Calculated properties

clean NiAl(110), Si atom (in CH3Cl2Si; bonded to C and 2 Cl, and to Ni of the surface) of reacted SiMeCl3 (split into CH3Cl2Si (on Ni) and Cl (on Al and Ni)), adsorbate coverage of 1.08 per nm² by r²SCAN ΔSCF on r²SCAN+rVV10 geometries (remark: its lab check passed, but had no case like this; other products may be lower) -> core-level Si 2p3/2 binding energy (from the Fermi level, calibrated to one measured line) 101.07 eV
O⁻ + ReOBr⁺ ion-pair channel of gas-phase ReO2Br under electron impact by r²SCAN-D4//ωB97X-D3(BJ) (remark: not checked against measurements) -> thermochemical threshold energy at 0 K 14.20 eV
conversion of [Ni(H2O)6]²⁺ to [Ni(C3H10N2)(H2O)4]²⁺ in water with uptake of one C3H10N2 and loss of 2 H2O, ligand, in any protonation state: 1,3-diaminopropane by ωB97M-V/SMD//B3LYP-D4 with no outer waters (remark: this method missed its lab check; the method's mean absolute error on like measurements is 8.1 log units) -> log10 of the binding constant at 25 °C 13.5, standard Gibbs energy of reaction at 25 °C -77.2 kJ/mol
tetragonal copper dialuminide (CuAl2) in I4/mcm, tetragonal, one F atom captured by the Al monovacancy, F 2-fold coordinated to Al, vacancy creation included, F from HF precursor giving off H2, Al removed to its elemental phase by r²SCAN (remark: not checked against measurements) -> solution energy (without zero-point energy) 0.30 eV, solution energy (with zero-point energy) 0.24 eV